Calculations on Sc2ZrNiIr2Al3 [#38] with r2SCAN yield an imaginary dielectric function ε2 (interband only) at 0.5 eV of 61, an imaginary dielectric function ε2 (interband only) at 0.75 eV of 41, an imaginary dielectric function ε2 (interband only) at 1 eV of 33, an imaginary dielectric function ε2 (interband only) at 1.25 eV of 29, an imaginary dielectric function ε2 (interband only) at 1.5 eV of 23 and an imaginary dielectric function ε2 (interband only) at 2 eV of 21. With r2SCAN, we obtain for the Ba-Mg-In-Sn compound BaMgInSn2 [#119] an imaginary dielectric function ε2 (interband only) at 0.5 eV of 30, an imaginary dielectric function ε2 (interband only) at 0.75 eV of 19, an imaginary dielectric function ε2 (interband only) at 1 eV of 18, an imaginary dielectric function ε2 (interband only) at 1.25 eV of 18, an imaginary dielectric function ε2 (interband only) at 1.5 eV of 17 and an imaginary dielectric function ε2 (interband only) at 2 eV of 25. With r2SCAN, we obtain for the Ce-Y-Ru compound Ce2YRu2 [#15] an imaginary dielectric function ε2 (interband only) at 0.5 eV of 71, an imaginary dielectric function ε2 (interband only) at 0.75 eV of 42, an imaginary dielectric function ε2 (interband only) at 1 eV of 32, an imaginary dielectric function ε2 (interband only) at 1.25 eV of 27, an imaginary dielectric function ε2 (interband only) at 1.5 eV of 26 and an imaginary dielectric function ε2 (interband only) at 2 eV of 23. With r2SCAN, we obtain for the Y-Co-Sn compound YCo3Sn2 [#191] an imaginary dielectric function ε2 (interband only) at 0.5 eV of 58, an imaginary dielectric function ε2 (interband only) at 0.75 eV of 45, an imaginary dielectric function ε2 (interband only) at 1 eV of 37, an imaginary dielectric function ε2 (interband only) at 1.25 eV of 26, an imaginary dielectric function ε2 (interband only) at 1.5 eV of 19 and an imaginary dielectric function ε2 (interband only) at 2 eV of 18. With r2SCAN, we obtain for SrCaMgAl [F-43m] an imaginary dielectric function ε2 (interband only) at 0.5 eV of 71, an imaginary dielectric function ε2 (interband only) at 0.75 eV of 30, an imaginary dielectric function ε2 (interband only) at 1 eV of 16, an imaginary dielectric function ε2 (interband only) at 1.25 eV of 11, an imaginary dielectric function ε2 (interband only) at 1.5 eV of 16 and an imaginary dielectric function ε2 (interband only) at 2 eV of 20. Calculations on the Ti-Mn-Fe-Sn compound TiMnFeSn [#216] with r2SCAN yield an imaginary dielectric function ε2 (interband only) at 0.5 eV of 46, an imaginary dielectric function ε2 (interband only) at 0.75 eV of 35, an imaginary dielectric function ε2 (interband only) at 1 eV of 20, an imaginary dielectric function ε2 (interband only) at 1.25 eV of 17, an imaginary dielectric function ε2 (interband only) at 1.5 eV of 18 and an imaginary dielectric function ε2 (interband only) at 2 eV of 24. Calculations on the indium aluminum oxide InAlO2 [#166] with r2SCAN yield an imaginary dielectric function ε2 (interband only) at 3 eV of 12 and an imaginary dielectric function ε2 (interband only) at 5 eV of 3.8. With r2SCAN, we obtain for Ba4AgIn2 [I4/mmm] an imaginary dielectric function ε2 (interband only) at 0.5 eV of 44, an imaginary dielectric function ε2 (interband only) at 0.75 eV of 35, an imaginary dielectric function ε2 (interband only) at 1 eV of 24, an imaginary dielectric function ε2 (interband only) at 1.25 eV of 17, an imaginary dielectric function ε2 (interband only) at 1.5 eV of 12 and an imaginary dielectric function ε2 (interband only) at 2 eV of 8.3. With r2SCAN, we obtain for the Ir-Cu-Zn compound IrCuZn2 [#59] an imaginary dielectric function ε2 (interband only) at 0.5 eV of 77, an imaginary dielectric function ε2 (interband only) at 0.75 eV of 45, an imaginary dielectric function ε2 (interband only) at 1 eV of 39, an imaginary dielectric function ε2 (interband only) at 1.25 eV of 34, an imaginary dielectric function ε2 (interband only) at 1.5 eV of 25 and an imaginary dielectric function ε2 (interband only) at 2 eV of 16. Calculations on MnPt5Bi [P4/mmm] with r2SCAN yield an imaginary dielectric function ε2 (interband only) at 0.5 eV of 72, an imaginary dielectric function ε2 (interband only) at 0.75 eV of 56, an imaginary dielectric function ε2 (interband only) at 1 eV of 48, an imaginary dielectric function ε2 (interband only) at 1.25 eV of 50, an imaginary dielectric function ε2 (interband only) at 1.5 eV of 45 and an imaginary dielectric function ε2 (interband only) at 2 eV of 29. With r2SCAN, we obtain for the Ti-Mn-Co-Ga compound TiMnCoGa [#47] an imaginary dielectric function ε2 (interband only) at 0.5 eV of 37, an imaginary dielectric function ε2 (interband only) at 0.75 eV of 33, an imaginary dielectric function ε2 (interband only) at 1 eV of 38, an imaginary dielectric function ε2 (interband only) at 1.25 eV of 43, an imaginary dielectric function ε2 (interband only) at 1.5 eV of 33 and an imaginary dielectric function ε2 (interband only) at 2 eV of 24. With r2SCAN, we obtain for the Cu-Ag-Au compound Cu2Ag3Au2 [#65] an imaginary dielectric function ε2 (interband only) at 0.5 eV of 79, an imaginary dielectric function ε2 (interband only) at 0.75 eV of 42, an imaginary dielectric function ε2 (interband only) at 1 eV of 26, an imaginary dielectric function ε2 (interband only) at 1.25 eV of 14, an imaginary dielectric function ε2 (interband only) at 1.5 eV of 7.7 and an imaginary dielectric function ε2 (interband only) at 2 eV of 5.9.